Calculated properties

Task: estimate the HISS result for Si-site Ir (IrSi) in alpha-quartz SiO2 (net spin 1 μB at charge -2 and 2 μB at charge -3, in a metastable form at charge -2) (remark: the spin is unsure; an unsure charge correction).
Answer: mass-weighted lattice relaxation ΔQ between the -2 and -3 charge states 4.39 amu^½ Å and peak atomic displacement for the -2/-3 charge-state pair 0.36 Å

Task: estimate the HISS result for a vacancy–Nb defect pair (VO–NbHf) in monoclinic HfO2 (P21/c) (on the O site with 3 Hf neighbours at a mean 2.08 Å, net spin 1 μB at charge +2 and 0 μB at charge +1).
Answer: mass-weighted lattice relaxation ΔQ between the +2 and +1 charge states 4.15 amu^½ Å and peak atomic displacement for the +2/+1 charge-state pair 0.18 Å